Simulation summary

Formula; Case; Theory; Remark; Core-level Hf 4f7/2 binding-energy shift (relative to the substrate's own line) [eV]
(001) facet of monoclinic-phase HfO₂, fluorinated to 7.6 bridging F per nm²; "surface Hf atom (bonded to 4 O and 2 F, and to F of the adsorbate; 1.0 Å below the adsorbate-free surface's top heavy atom) beside reacted ClF3 (split into ClF2 (on O) and F (on Hf)), coverage 0.95 per nm²"; PBEsol ΔSCF on r²SCAN+rVV10 geometries; "its lab check passed, but had no case like this; one of several forms of this termination; the surface is metastable, as it has a lower form; other products may be lower; less sure for a transition metal in a compound"; 0.37